Simulation summary

compound  symmetry  system  functional  net magnetic moment of the simulation cell (spin only) [Bohr magnetons]  maximum spin magnetic moment on a single atom [Bohr magnetons]
Na6S2O9  I4/mmm  neutral vacancy on the S sublattice (V_S), 34-atom cell  MS-B86bl  6  1.259
Ga2S2Se  I4_1md  substitutional Sn on the Ga site (Sn_Ga), 1 in 12  r2SCAN+D3(BJ)  1  0.223